When an O atom (bonded to 1 In, 1 Ga and 1 Zn at 1.84 to 2.02 Å) in InGaZnO4 (amorphous, quench rate = 270 K/ps) (defect-free, quenched sample 7) is calculated with r2SCAN with semicore states (remark: such values missed their lab check; a learned potential made the glass), the electric quadrupole coupling constant C_Q of the O-17 nucleus is 5.03 MHz.